First-principles data

Q: What does r2SCAN meta-GGA give for RuIrZn6 (Cmcm)?
A: The V/N is 13 Å³ per atom.

Q: What does r2SCAN meta-GGA give for Ca3Gd10Zr3S24 (P2/m)?
A: The V/N is 26 Å³ per atom.

Q: What does r2SCAN+U give for CrMoO4 (Cmmm)?
A: The V/N is 11 Å³ per atom.

Q: What does r2SCAN meta-GGA give for MgCdBe2Te4 (Pc)?
A: The V/N is 28 Å³ per atom.

Q: What does r2SCAN+rVV10 give for ordered Hg0.5Zn0.5Se (I-42d)?
A: The V/N is 25 Å³ per atom.

Q: What does r2SCAN meta-GGA give for Cu2NiSi (P2_1/m)?
A: The V/N is 11 Å³ per atom.

Task: estimate the r2SCAN+rVV10 result for Sr2Mg12Mn4Rh9Pd8 (R3m).
Answer: V/N 16 Å³ per atom

Q: What does B3LYP give for Bi5GaSi6O21 (P1)?
A: The V/N is 14 Å³ per atom.

Task: estimate the r2SCAN meta-GGA result for Ba2Ni2GaP (Cmc2_1).
Answer: V/N 24 Å³ per atom

Q: What does r2SCAN+U give for LiCuO2 (Cmcm)?
A: The V/N is 9 Å³ per atom.

Q: What does r2SCAN meta-GGA give for Zr2TiO3 (P-62m)?
A: The V/N is 12 Å³ per atom.

Q: What does r2SCAN meta-GGA give for CoAu7Bi4Sb12 (R-3)?
A: The V/N is 25 Å³ per atom.

Task: estimate the r2SCANh result for Mg7Cd8SnSi16P32 (P2) (spin polarisation off).
Answer: V/N 21 Å³ per atom

Q: What does r2SCAN meta-GGA give for AuTi4N3 (P63/mmc)?
A: The V/N is 11 Å³ per atom.

Q: What does r2SCAN+rVV10 give for Ba(OH)I (barium hydroxide iodide) (Pnma)?
A: The V/N is 25 Å³ per atom.

Task: estimate the r2SCAN+rVV10 result for Cs2SiTe3 (C2/m).
Answer: V/N 44 Å³ per atom